[PET-MAD-S 1.6 (machine-learned potential)] Ba2PdO2F2 in I4/mmm, No. 139, K_Ba, 1 out of 10: substitution energy = 3.81 eV
[r2SCAN+D4] InB3P2As2 in Amm2, No. 38, Cd_In, with 16.7% cadmium: density of states within about 0.4 eV of the Fermi level = 0.062 states/eV per atom